Calculated properties

TaRbCs₂S₂Se₂ [Fmm2] by MACE-MPA-0 (machine-learned potential) → heat of formation -1.22 eV atom⁻¹
WRb₂ClBr₅ [I4mm] by r2SCAN → heat of formation -1.35 eV atom⁻¹